Calculated properties

| compound | symmetry | system | functional | maximum distance from S to its first-shell neighbors [Å] | out-of-plane strain normal to (001) [%] |
|---|---|---|---|---|---|
| CrMoO5S | Pm | -1.5% isotropic strain within the (001) plane | PBE+D3(BJ) | 1.998 | 1.184 |
| TaNb3S8 | P2/m | +2% biaxial strain in the (001) plane | PBE+D3(BJ) | 2.485 | -0.819 |